Calculated properties

We ran r2SCAN on trigonal NbWMo (space group No. 156) and found that its density of states within about 0.2 eV of the Fermi level is 0.462 states/eV per atom and its mean Fermi velocity is 8.083 10⁵ m/s.
We ran r2SCAN on cubic scandium monotelluride (space group No. 225) (remark: without LO-TO splitting) and found that its highest zone-center phonon frequency is 199 cm⁻¹.
When tetragonal Co4Al3Fe (space group No. 123) is calculated with rev-vdW-DF2, the net magnetic moment is 0.66 μB per atom.
When monoclinic Nb3Si3C5 (space group No. 8) is calculated with PET-OMat-S (machine-learned potential), the lowest optical phonon at the zone centre (negative if imaginary) is 142.6 cm⁻¹.
When α-ditungsten carbide (space group No. 164) is calculated with LDA (VWN) (remark: doubtful: it includes the strain energy of another functional's geometry), the energy relative to the P-31m structure is 63.14 meV/atom.
We ran PBEsol on monoclinic B6N3AsP2 (space group No. 8) (+2% biaxial strain in the (001) plane) and found that its lattice constant a is 15.50 Å, its lattice constant b is 2.952 Å, its lattice constant c is 4.805 Å, its density is 3.681 g/cm³, its mean distance to the nearest neighbour is 1.697 Å and its shortest distance from B to its first shell of neighbours is 1.573 Å.
We ran PBE on a sheet of LaOBiS2 (+0.8% biaxial strain in its plane) and found that its ionization potential is 5.34 eV.
We ran MACE-MPA-0 (machine-learned potential) on monoclinic MnSnN2 (space group No. 12) and found that its volume is 12.0 Å³ per atom.